Calculated properties

PBEsol gives tetragonal Mn<sub>4</sub>Co<sub>3</sub>Ni (P4/mmm) a V/N of 11.3 Å³ per atom.
r2SCAN gives tetragonal ordered Cs<sub>0.5</sub>Rb<sub>0.5</sub>AgBr<sub>3</sub> (P4/mmm) (P4/mmm order with 33% unlike pairs) (remark: doubtful: the cells may differ in a second way, such as a distortion that only some of them made, so their differences needn't come from the stated change) a V/N of 31.3 Å³ per atom.
PBEsol gives AlNbO4 (P2/c) a V/N of 10.0 Å³ per atom.
PET-OMat-S (machine-learned potential) gives monoclinic MnAg<sub>2</sub> (C2/m) (+0.5% biaxial strain in the (010) plane) a V/N of 17.1 Å³ per atom.
PBEsol predicts that tetragonal B<sub>2</sub>PAs (I-42d) has a V/N of 12.5 Å³ per atom.
GFN1-xTB (tight binding) gives SiGe (P4122) a V/N of 23.1 Å³ per atom.
r2SCAN predicts that monoclinic Hg<sub>3</sub>STe<sub>2</sub> (C2) (C2 order with 38% unlike pairs) has a V/N of 30.8 Å³ per atom.
r2SCAN gives tetragonal GdSCl (P4/nmm) a V/N of 21.5 Å³ per atom.